We ran r2SCAN+D3 on matlockite-type SrClF and found that its formation enthalpy is -3.68 eV per atom.

We ran r2SCAN on CaZnPH (space group P3m1) and found that its formation enthalpy is -0.81 eV per atom.

When Ge<sub>3</sub>Ir<sub>2</sub>Se<sub>3</sub> (space group R-3) is calculated with r2SCAN+rVV10, the formation enthalpy is -0.45 eV per atom.

We ran r2SCAN on Ac<sub>4</sub>Pd<sub>11</sub>Au (space group I4/mmm) and found that its formation enthalpy is -0.75 eV per atom.

We ran r2SCAN on CsRhS2 (space group R-3m) and found that its formation enthalpy is -0.87 eV per atom.

We ran r2SCAN+rVV10 on Cs<sub>4</sub>HgP<sub>2</sub> (space group R-3m) and found that its formation enthalpy is -0.50 eV per atom.

We ran r2SCAN on Ge<sub>2</sub>SiC<sub>3</sub> (space group Cmc2<sub>1</sub>) and found that its formation enthalpy is 0.15 eV per atom.

When AlF<sub>3</sub> (space group Imma) is calculated with r2SCAN, the formation enthalpy is -3.82 eV per atom. Measurements on AlF3 (hexagonal, R-3c) find a formation enthalpy of -1510.4 kJ/mol (298 K).